When Mg$_2$Cd$_3$SeTe$_4$ (Cm, No. 8) is calculated with DFT (r2SCAN), the mean distance from the Mg site to its first shell of neighbours is 2.933 Å.